interstitial O in non-crystalline InGaZnO4, q = -1, d(O–Ga) = 1.90 Å, d(O–Zn) = 1.94, 2.07 Å by DFT-r2SCAN (remark: a learned potential made the glass) -> Bader charge on that O atom -0.96 e